Calculated properties

r2SCAN+rVV10 predicts that C2H8Ag2ClN5O3S2 in P-1 has an electron effective mass at 4° from the b axis of 7.0 m0 and an electron effective mass along a direction 16° from the reciprocal axis c* of 40 m0.

r2SCAN meta-GGA predicts that terbium calcium oxyborate in No. 8 has a m$_{e}$* at 6° from c of 0.46 m0, an electron effective mass along b of 0.74 m0 and an effective electron mass at 6° to the a* axis of 1.1 m0.

r2SCAN+rVV10 predicts that Ag$_{2}$CeFr$_{2}$Te$_{4}$ in No. 12 has an electron effective mass along b of 9.3 m0.

r2SCAN+rVV10 gives HI$_{2}$N$_{3}$Sr$_{6}$ in No. 164 an in-plane (ab) electron effective mass of 0.66 m0 and a c-axis electron effective mass of 1.1 m0.

r2SCAN+rVV10 gives C$_{20}$H$_{30}$N$_{2}$O$_{6}$P$_{2}$ in No. 2 an effective electron mass at 13° to the a* axis of 26 m0.

r2SCAN meta-GGA predicts that Ba2ErCu3O6 in No. 123 has an in-plane (ab) electron effective mass of 0.68 m0 and a c-axis electron effective mass of 26 m0.

r2SCAN meta-GGA gives B$_{2}$CaO$_{6}$Pu in No. 148 an in-plane (ab) electron effective mass of 45 m0.

r2SCAN meta-GGA gives O$_{9}$Sr$_{3}$Ti$_{2}$Zr in No. 164 an in-plane (ab) electron effective mass of 0.74 m0 and a c-axis electron effective mass of 0.76 m0.